{"compound": "WMoCr", "system": "(100) film, about 9 Å thick (on the ordered crystal's own axes)", "method": "PBEsol+DMFT", "calculated band gap [eV]": 0.00}
{"compound": "TlNa4I5", "space_group": "Immm", "system": "(010) facet, film 13.2 angstroms in thickness", "method": "r2SCAN meta-GGA", "VBM depth below vacuum [eV]": 5.81}
{"compound": "CuSrF4", "space_group": "I4/mcm", "system": "Cl-on-F substitution (Cl_{F}), site fraction 1/16", "method": "TASK", "total spin magnetic moment of the cell [Bohr magnetons]": 4.001, "max. atomic spin moment ms [Bohr magnetons]": 0.777}
{"compound": "Hg6SeTe5", "space_group": "Pm", "system": "neutral Te monovacancy (V_{Te}) (site 1 of 5), supercell size: 24 atoms, reference: pure elements", "method": "PET-MAD-S 1.6 (machine-learned potential)", "formation energy E_f [eV]": 1.41}
{"compound": "Cd3Se2Te", "space_group": "Cc", "method": "bond-order (force field)", "volume [Å^3/atom]": 29.5}
{"compound": "AlGa3Ba", "space_group": "I4mm", "system": "(100) facet, film 11.4 angstroms in thickness", "method": "rev-vdW-DF2", "calculated band gap [eV]": 0.00}
{"compound": "CoRuScP2", "space_group": "I-4m2", "system": "(100) facet, film 5.7 angstroms in thickness", "method": "MS0", "electronic density of states near the Fermi level (within about 0.2 eV) [states/eV per atom]": 0.653}
{"compound": "CN", "space_group": "Pnnm", "system": "Al-on-N substitution (Al_{N}), site fraction 1/16", "method": "HSE06 hybrid DFT", "calculated largest spacing between adjacent energy levels near the Fermi level [eV]": 3.928, "calculated HOMO-LUMO energy gap ΔEHL [eV]": 3.928}
{"compound": "Zn3HgCdSe5", "space_group": "Cm", "method": "r2SCAN meta-GGA", "remark": "doubtful", "k (589 nm)": 0.277}
{"compound": "AlAuTa2", "space_group": "P4/mmm", "system": "(110) facet, film 8.1 angstroms in thickness", "method": "HSE06 hybrid DFT", "electronic density of states near the Fermi level (within about 0.2 eV) [states/eV per atom]": 0.267}
{"compound": "Ti4La3SrO12", "space_group": "Pmm2", "system": "F-on-O substitution (F_{O}) (site 2 of 6), site fraction 1/24", "method": "HSE06 hybrid DFT", "substitution energy [eV]": 1.23}
{"compound": "Cs3KAu2P2", "space_group": "Pm", "method": "HSE06 hybrid DFT", "lattice parameter a [Å]": 6.485, "b lattice parameter [Å]": 6.664, "cell parameter along the c axis [Å]": 6.712, "D_calc [g/cc]": 5.420, "mean nearest-neighbor separation [Å]": 2.989, "average distance d_avg from K to the 15 nearest atoms [Å]": 3.928}
{"compound": "ZrSe5", "space_group": "Cmcm", "system": "atomically thin sheet, thickness of 2 layers", "method": "rev-vdW-DF2", "cleavage energy Ecl [J m-2]": 0.25}
{"compound": "Sn2IrEu", "space_group": "Cmcm", "system": "(010) facet, film 11.0 angstroms in thickness", "method": "HSE06 hybrid DFT", "calculated band gap [eV]": 0.00}
{"compound": "indium orthovanadate (InVO4)", "space_group": "Cmcm", "system": "Ir-on-In substitution (Ir_{In}), site fraction 1/6", "method": "HSE06 hybrid DFT", "calculated largest spacing between adjacent energy levels near the Fermi level [eV]": 3.038, "calculated HOMO-LUMO energy gap ΔEHL [eV]": 3.038}
{"compound": "InHg2AgS4", "space_group": "Cm", "system": "(010) facet, film 4.1 angstroms in thickness", "method": "r2SCAN meta-GGA", "mean nearest-neighbor separation [Å]": 2.400, "slab thickness between the outermost nuclei [Å]": 3.161, "shortest interatomic contact [Å]": 2.385}